{"compound": "BaCaSiSe2S2", "space_group": "Pnma", "method": "r²SCAN", "net magnetic moment [μB/atom]": 0.00}
{"compound": "CsCl-type NiGa", "system": "element: Ni, temperature: 1200, vacancies: 2", "method": "PET-MAD, by classical dynamics", "remark": "an upper limit", "log10 of Ni's tracer diffusion coefficient (or its upper limit) at 1200 K with 2% of its sites empty, in dynamics under a universal potential [cm²/s]": -8.44}
{"compound": "rhombohedral Be2 Ca3 Ni7", "space_group": "No. 166", "method": "r²SCAN", "formation energy [eV/atom]": -0.20}
{"compound": "germyldimethylamine at a process temperature of 120 °C", "method": "B3LYP-D3(BJ)", "saddle energy on oxide [eV]": 0.05, "reaction energy on oxide [eV]": -0.42}